## ZnMgSe2 (space group R-3m), neutral Mg vacancy, 28-atom supercell, referenced to the pure elements
DFT (PBE) results
remark: doubtful: it includes the strain energy of another functional's geometry
defect formation energy: 3.29 eV

## wurtzite CdO, neutral interstitial Cu atom, 36-atom simulation cell, O-rich chemical potentials
MACE-MPA-0+D3(BJ) (machine-learned potential) results
defect formation energy: 1.14 eV

## SnSiGe2 (space group Pmn21), neutral Sn vacancy, 32-atom cell, from the pure elements
DFT (PBEsol) results
defect formation energy: 2.37 eV

## GaIn2N3 (space group P3m1), neutral N vacancy (site 1 of 6), 36-atom supercell, referenced to the pure elements
AM05 results
remark: doubtful: it includes the strain energy of another functional's geometry
defect formation energy: 1.33 eV

## Sn2Ge5Si5 (space group P1), neutral Sn on the Si site (site 1 of 5), 36-atom supercell, referenced to the pure elements
PW91 results
remark: doubtful: it includes the strain energy of another functional's geometry
defect formation energy: 0.22 eV

## Cd8Se5Te3 (space group Cm), neutral Se vacancy (site 3 of 5), 32-atom supercell, referenced to the pure elements
DFT (PBEsol) results
remark: doubtful
defect formation energy: 2.63 eV

## CaCsI2Br (space group Pmmm), neutral I on the Br site, 30-atom supercell, referenced to the pure elements
PBE+D3(BJ) results
remark: doubtful: it includes the strain energy of another functional's geometry
defect formation energy: 0.66 eV

## MoW3S8 (space group Pmm2), neutral S vacancy (site 4 of 4), 24-atom supercell, referenced to the pure elements
DFT (PBEsol) results
remark: doubtful: it includes the strain energy of another functional's geometry
defect formation energy: 3.25 eV

## PbCaF4 (space group R-3m), neutral F vacancy (next to 1 Ca, 6 F and 3 Pb), biaxially strained by -1% in the (0001) plane ({111} in cubic notation), cell of 24 atoms, elemental reference states
SevenNet-l3i5 (machine-learned potential) results
defect formation energy: 4.82 eV

## ZrHf3O8 (space group P1), neutral Hf vacancy (site 1 of 3), 24-atom supercell, referenced to the pure elements
DFT (PBE) results
defect formation energy: 15.85 eV

## Sn2Ge5Si (space group P3m1), neutral Ge-on-Si antisite, 32-atom cell, from the pure elements
SevenNet-0 (machine-learned potential) results
defect formation energy: -0.15 eV

## BiGa2Se4 (space group P4/nnc), neutral Bi vacancy, 28-atom supercell, referenced to the pure elements
DFT (r2SCAN) results
defect formation energy: 2.58 eV